- Sn₂YLi (I4/mmm, #139): MS-PBEl (remark: doubtful: it includes the strain energy of another functional's geometry) formation energy -0.56 eV per atom
- KNaTl2O2 (Cm): MACE-MPA-0 (machine-learned potential) formation energy -1.05 eV per atom